[DFT (PBEsol)] LiAgCO3 (space group P21) (remark: doubtful: the cell and its end members may not have kept one structure): E_mix (ref. Ag2CO3 and Li2CO3, both P21/m) = 15.09 meV atom⁻¹